First-principles data

crystal; symmetry; system; method; remark; result
beta-gallium oxide; C2/m; rhenium dopant on a gallium site, Ga site with 4 O ligands, mean bond length 1.84 Å, net spin moment 0 μB when the charge is +4 and 1 μB when it is +3, metastable geometry at charge +3; HSE06 hybrid DFT; "one vibration describes it poorly; such values missed their lab check"; "Huang–Rhys factor for lattice relaxation after the charge-state change +3 → +4, evaluated in charge state +4 51; ħΩ (charge +4, +4/+3 configuration coordinate) 21 meV; Huang–Rhys factor for lattice relaxation after the charge-state change +4 → +3, evaluated in charge state +3 86; ħΩ (charge +3, +4/+3 configuration coordinate) 16 meV; PL FWHM (0 K, electron capture, initial charge +4) 0.40 eV"
InGaZnO4; P2/m; interstitial O next to interstitial O, with its cations ordered, net spin 0 μB at charge 0 and 1 μB at charge -1, in a metastable form at charge 0; r2SCAN meta-GGA; "a lower electronic state was found; it has rearranged away from the named sites; one charge is never the lowest (negative U); the pair isn't bound at some charges; one vibration describes it poorly; such values missed their lab check"; "Huang–Rhys factor for lattice relaxation after the charge-state change -1 → 0, evaluated in charge state 0 42; ħΩ (charge 0, 0/-1 configuration coordinate) 24 meV; ħΩ (charge -1, 0/-1 configuration coordinate) 36 meV"
diamond cubic Si; Fd-3m; Bi on Si's site next to Sb on Si's site, net spin 1 μB at charge +1 and 0 μB at charge 0; DD-r²SCAN; "it has rearranged away from the named sites; the pair isn't bound at some charges; one vibration describes it poorly; from an extrapolated curve; such values missed their lab check"; Huang–Rhys factor for lattice relaxation after the charge-state change +1 → 0, evaluated in charge state 0 24
alpha-quartz silica; -; magnesium dopant on a silicon site paired with a lithium interstitial defect, total magnetic moment 1 μB for q = +2 and 2 μB for q = +1, metastable configuration at q = +1; HSE06 hybrid DFT; "it has rearranged away from the named sites; the same atoms are lower as another defect; a lower electronic state was found; one vibration describes it poorly; from an extrapolated curve; such values missed their lab check"; Huang–Rhys factor for lattice relaxation after the charge-state change +1 → +2, evaluated in charge state +2 27
baddeleyite-type hafnium oxide; -; silicon dopant on a hafnium site paired with a hydrogen interstitial defect, N↑ − N↓ equivalent to 1 μB at q = 0 and 0 μB at q = -1; HISS; "one charge is never the lowest (negative U); one vibration describes it poorly; such values missed their lab check"; "Huang–Rhys factor for lattice relaxation after the charge-state change -1 → 0, evaluated in charge state 0 19; ħΩ (charge 0, 0/-1 configuration coordinate) 145 meV; Huang–Rhys factor for lattice relaxation after the charge-state change 0 → -1, evaluated in charge state -1 50; ħΩ (charge -1, 0/-1 configuration coordinate) 60 meV"
4H-SiC; P63mc; N on C's site next to O on C's site, on the hexagonal site of C and the quasi-cubic site of C, net spin 1 μB at charge 0 and 0 μB at charge -1, in a metastable form at charge 0; DD-r²SCAN; "one charge is never the lowest (negative U); it has rearranged away from the named sites; one vibration describes it poorly; from an extrapolated curve; such values missed their lab check"; Huang–Rhys factor for lattice relaxation after the charge-state change 0 → -1, evaluated in charge state -1 27
wurtzite zinc oxide; P6_3mc; nitrogen dopant on an oxygen site paired with a hydrogen interstitial defect, total magnetic moment 1 μB for q = +1 and 0 μB for q = 0, metastable configuration at q = +1; HISS; "one vibration describes it poorly; such values missed their lab check"; "Huang–Rhys factor for lattice relaxation after the charge-state change 0 → +1, evaluated in charge state +1 28; ħΩ (charge +1, +1/0 configuration coordinate) 33 meV; Huang–Rhys factor for lattice relaxation after the charge-state change +1 → 0, evaluated in charge state 0 38; ħΩ (charge 0, +1/0 configuration coordinate) 37 meV; PL FWHM (0 K, electron capture, initial charge +1) 0.35 eV"
A-lanthanum oxide; -; oxygen self-interstitial, total magnetic moment 0 μB for q = +2 and 1 μB for q = +1, metastable configuration at q = +1; HISS; "one charge is never the lowest (negative U); one vibration describes it poorly; from an extrapolated curve; such values missed their lab check"; "Huang–Rhys factor for lattice relaxation after the charge-state change +1 → +2, evaluated in charge state +2 47; Huang–Rhys factor for lattice relaxation after the charge-state change +2 → +1, evaluated in charge state +1 200"
baddeleyite (zirconia); -; nitrogen interstitial defect, total magnetic moment 0 μB for q = +1 and 1 μB for q = 0, metastable configuration at q = +1; HISS; "a lower electronic state was found; one charge is never the lowest (negative U); one vibration describes it poorly; from an extrapolated curve; such values missed their lab check"; Huang–Rhys factor for lattice relaxation after the charge-state change +1 → 0, evaluated in charge state 0 140
beta-silicon nitride; -; carbon dopant on a silicon site paired with a germanium dopant on a silicon site, total magnetic moment 0 μB for q = -2 and 1 μB for q = -3, metastable configuration at q = -2; HISS; "one charge is never the lowest (negative U); one vibration describes it poorly; from an extrapolated curve; such values missed their lab check"; Huang–Rhys factor for lattice relaxation after the charge-state change -2 → -3, evaluated in charge state -3 62
alpha-quartz germanium dioxide; -; sulfur dopant on an oxygen site, total magnetic moment 0 μB for q = +2 and 1 μB for q = +1, metastable configuration at q = +2; HSE06 hybrid DFT; "the same atoms are lower as another defect; a lower electronic state was found; one vibration describes it poorly; such values missed their lab check"; "Huang–Rhys factor for lattice relaxation after the charge-state change +1 → +2, evaluated in charge state +2 67; ħΩ (charge +2, +2/+1 configuration coordinate) 34 meV; Huang–Rhys factor for lattice relaxation after the charge-state change +2 → +1, evaluated in charge state +1 180; ħΩ (charge +1, +2/+1 configuration coordinate) 16 meV"
cubic yttrium oxide; Ia-3; oxygen self-interstitial, N↑ − N↓ equivalent to 0 μB at q = +2 and 1 μB at q = +1; HSE06 hybrid DFT; "one vibration describes it poorly; from an extrapolated curve; such values missed their lab check"; Huang–Rhys factor for lattice relaxation after the charge-state change +1 → +2, evaluated in charge state +2 31
ZB gallium arsenide; -; sulfur dopant on an arsenic site paired with a vacant arsenic site, N↑ − N↓ equivalent to 0 μB at q = 0 and 1 μB at q = -1; r2SCAN meta-GGA; "the same atoms are lower as another defect; it has rearranged away from the named sites; one vibration describes it poorly; from an extrapolated curve; such values missed their lab check"; Huang–Rhys factor for lattice relaxation after the charge-state change -1 → 0, evaluated in charge state 0 26
diamond-cubic Ge; Fd-3m; Al on Ge's site next to S on Ge's site, net spin 1 μB at charge 0 and 0 μB at charge -1; HSE06 hybrid DFT; "it has rearranged away from the named sites; one vibration describes it poorly; from an extrapolated curve; such values missed their lab check"; Huang–Rhys factor for lattice relaxation after the charge-state change -1 → 0, evaluated in charge state 0 54
cubic diamond (carbon); -; substitutional boron paired with a hydrogen interstitial defect, N↑ − N↓ equivalent to 0 μB at q = 0 and 1 μB at q = -1; DD-r²SCAN; "the pair isn't bound at some charges; one vibration describes it poorly; from an extrapolated curve; such values missed their lab check"; Huang–Rhys factor for lattice relaxation after the charge-state change 0 → -1, evaluated in charge state -1 21
alpha-Al2O3; R-3c; C on Al's site, net spin 0 μB at charge -1 and 1 μB at charge -2, in a metastable form at charge -1; HSE06 hybrid DFT; "it has rearranged away from the named sites; one charge is never the lowest (negative U); one vibration describes it poorly; such values missed their lab check"; "Huang–Rhys factor for lattice relaxation after the charge-state change -2 → -1, evaluated in charge state -1 30; ħΩ (charge -1, -1/-2 configuration coordinate) 86 meV; Huang–Rhys factor for lattice relaxation after the charge-state change -1 → -2, evaluated in charge state -2 25; ħΩ (charge -2, -1/-2 configuration coordinate) 84 meV; PL FWHM (0 K, hole capture, initial charge -2) 0.59 eV"
rutile SnO2; P42/mnm; C on O's site, net spin 1 μB at charge +3 and 0 μB at charge +2; HSE06 hybrid DFT; "it has rearranged away from the named sites; the same atoms are lower as another defect; one vibration describes it poorly; such values missed their lab check"; "Huang–Rhys factor for lattice relaxation after the charge-state change +2 → +3, evaluated in charge state +3 44; ħΩ (charge +3, +3/+2 configuration coordinate) 49 meV; ħΩ (charge +2, +3/+2 configuration coordinate) 22 meV"
sphalerite zinc telluride; -; vacant tellurium site, N↑ − N↓ equivalent to 1 μB at q = +1 and 0 μB at q = 0; r2SCAN meta-GGA; "one charge is never the lowest (negative U); one vibration describes it poorly; from an extrapolated curve; such values missed their lab check"; Huang–Rhys factor for lattice relaxation after the charge-state change 0 → +1, evaluated in charge state +1 85
tetragonal strontium titanate; I4/mcm; magnesium dopant on a titanium site, total magnetic moment 0 μB for q = 0 and 1 μB for q = -1, metastable configuration at q = -1; HISS; "one charge is never the lowest (negative U); one vibration describes it poorly; depends on the cell's size; may include a distortion of the host itself; from an extrapolated curve; such values missed their lab check"; "Huang–Rhys factor for lattice relaxation after the charge-state change -1 → 0, evaluated in charge state 0 56; Huang–Rhys factor for lattice relaxation after the charge-state change 0 → -1, evaluated in charge state -1 140"
wurtzite aluminum nitride; P6_3mc; zinc dopant on an aluminum site paired with a hydrogen interstitial defect, total magnetic moment 0 μB for q = 0 and 1 μB for q = -1, metastable configuration at q = 0; HISS; "one charge is never the lowest (negative U); one vibration describes it poorly; from an extrapolated curve; such values missed their lab check"; Huang–Rhys factor for lattice relaxation after the charge-state change 0 → -1, evaluated in charge state -1 110